{"compound": "YbTe", "space_group": "Fm3̄m, cubic", "method": "SCAN", "remark": "the same as its TO mode, since it is a metal in this method", "wavenumber of the LO mode at the zone centre [cm^-1]": 118, "experiment": "zone-centre LO phonon = 145 cm⁻¹ (IR)"}